At the r²SCAN level, Co₅Ta₄Sb₅ (space group I-4) shows a shear modulus μ of 88.5 GPa, a Young's modulus of 224 GPa, a Poisson's ratio (μ) of 0.27, a crystallographic density D_x of 10.7 g/cm³, a bulk modulus of 160 GPa and an A_U of 0.02.